Simulation summary

When trigonal Te [#152] (sheared by +5.4% between the [112̄0] and [11̄00] axes) is calculated with HSE06, the computed bandgap is 0.92 eV. Experimentally, unstrained Te (P3121) has a band gap of 0.33 eV (0 K, direct).